DFT results

According to r2SCAN, Sc4CuAuC2 (space group P-6m2) has a first-neighbor distance r(Sc–C) of 2.28 Å, a first-neighbor distance r(Sc–Cu) of 2.78 Å and a first-neighbor distance r(Sc–Au) of 2.91 Å.